Simulation summary

- Nb₂PdSn₂ (Pnma): DFT-r2SCAN density 8.87 g/cm³, E_compound − E_competing phases 110 meV/atom, E_coh per atom 4.91 eV/atom, N(E_F) 0.53 per eV per atom
- SrCr₂Te₄ (Imma): r2SCAN+rVV10 density 5.63 g/cm³, E_compound − E_competing phases 112 meV/atom, E_coh per atom 3.57 eV/atom